Computed values

Calculations on the (11-20) surface of NbCrGaC (P63mc) (7.5 Å film) with DFT-r2SCAN (remark: doubtful: the cells may be in different spin or electronic states, so their differences needn't come from the stated change) yield a specific surface energy of 2.10 J/m^2. With r2SCAN+D3(BJ)-ATM, we obtain for the (001) surface of Al5S8 (F-43m) (9.8 Å film) a specific surface energy of 0.29 J/m^2. Calculations on the (110) surface of Ru2AuAl3 (P4/mmm) (8.7 Å film) with DFT (LDA) (remark: doubtful: it includes the strain energy of another functional's geometry) yield a specific surface energy of 2.09 J/m^2. With DFT-PBEsol, we obtain for the (10-10) facet of hexagonal Sr2CaAg6 (P6/mmm, No. 191) (14.1 Å film) a specific surface energy of 0.82 J/m^2. Calculations on the (010) facet of orthorhombic ScSbTe (Pnma, No. 62) (6.1 Å film) with DFT-PBEsol yield a specific surface energy of 0.86 J/m^2. Calculations on the (001) facet of monoclinic Mg4Y3Cu2 (C2/m, No. 12) (7.6 Å film) with DFT (LDA) (remark: doubtful: it includes the strain energy of another functional's geometry) yield a specific surface energy of 0.89 J/m^2. Calculations on the (110) surface of ScTiAg4 (P4/mmm) (9.7 Å film) with DFT-PBEsol yield a specific surface energy of 1.33 J/m^2. With DFT-PBEsol, we obtain for the (11-20) facet of hexagonal ScTaN2 (P63/mmc, No. 194) (6.1 Å film) a specific surface energy of 3.11 J/m^2. With MACE-MPA-0 (machine-learned potential), we obtain for the (010) facet of monoclinic Co2P2O7 (dicobalt diphosphate) (P21/c, No. 14) (4.8 Å film) (remark: not the ground state) a specific surface energy of 0.47 J/m^2. Calculations on the (010) facet of monoclinic MgCu2SiSe3Te (Cm, No. 8) (12.2 Å film) with r2SCAN+SOC yield a specific surface energy of 0.55 J/m^2. With SCAN, we obtain for the (110) facet of orthorhombic Ca2MgWN4 (Pmn21, No. 31) (9.5 Å film) (remark: doubtful: it includes the strain energy of another functional's geometry) a specific surface energy of 0.88 J/m^2. Calculations on the (11-20) facet of trigonal SrGaSiH (P3m1, No. 156) (8.3 Å film) with DFT-HSE06 (remark: doubtful: it includes the strain energy of another functional's geometry) yield a specific surface energy of 0.86 J/m^2. With r2SCAN+D3(BJ)-ATM, we obtain for the (110) facet of cubic RhAsS (P213, No. 198) (12.2 Å film) a specific surface energy of 1.89 J/m^2. With DFT (LDA), we obtain for the (100) facet of monoclinic Ge2STe (P21/m, No. 11) (17.3 Å film) (remark: doubtful: it includes the strain energy of another functional's geometry) a specific surface energy of 0.14 J/m^2. Calculations on the (001) facet of monoclinic RuNiGeSi (P21, No. 4) (13.9 Å film) with DFT-PBEsol yield a specific surface energy of 2.03 J/m^2. With DFT-r2SCAN, we obtain for the (100) facet of tetragonal Ni6SbTe2 (I4mm, No. 107) (7.5 Å film) a specific surface energy of 1.05 J/m^2.